Calculated properties

- 4H-SiC (P63mc), Mg on Si's site next to Ti on Si's site, 4H polytype, charge 0, spin 1, on the quasi-cubic site of Si and the quasi-cubic site of Si, about C1 symmetry, nucleus: C with 3 Si at 1.84 to 1.87 Å and 1 Mg at 2.14 Å, 3.5 Å from the atom with the most spin: r2SCAN on HSE06 geometries (remark: the ground state is unsure; in a test radical the isotropic part was over 25% off the all-electron value) ¹³C isotropic hyperfine parameter a_iso 29.4 MHz, ¹³C anisotropic hyperfine parameter b (A∥ = a + 2b) 20.0 MHz
- C (Fd-3m), B on C's site next to Be on C's site, charge 0, spin 1/2, about Cs symmetry, nucleus: C with 4 C at 1.53 to 1.56 Å, 2.43 Å from the atom with the most spin: hybrid DFT (HSE06) (remark: probably depends on the cell's size) ¹³C isotropic hyperfine parameter a_iso 12.2 MHz, ¹³C anisotropic hyperfine parameter b (A∥ = a + 2b) 4.74 MHz, atomic spin population (Voronoi partitioning) 0.033 electrons, net s-electron spin within the atom's projector augmented-wave sphere 0.002 electrons, net p-electron spin within the atom's projector augmented-wave sphere 0.024 electrons